CsCl-type thallium(I) iodide / r²SCAN+rVV10 / a-axis lattice constant: 4.196 Å / density: 7.448 g/cm^3 / mean nearest-neighbour (NN) spacing: 3.634 Å / min. NN distance for Tl: 3.634 Å [measured: a = 4.21 Å (CsCl type), density 7.45 g/cm³ (cubic, calculated from crystal structure)]
Ca1 Cd1 Cl4, 2D sheet, -3% uniaxial strain in its plane, at right angles to a shortest lattice vector / HSE06 / computed lowest direct band-gap energy E_dir: 5.598 eV
LaGaO3 (space group Imma), -0.75% biaxial strain in the (010) plane / PBEsol / total energy per atom referenced to zero strain: 1.299 meV per atom / mean in-plane stress (negative in compression): -2.428 GPa
Ca1 Co10 Ti1 (space group P6/mmm), -4.5% biaxial strain in the (0001) plane / PBE (remark: doubtful) / mean atomic volume: 12 Å³/atom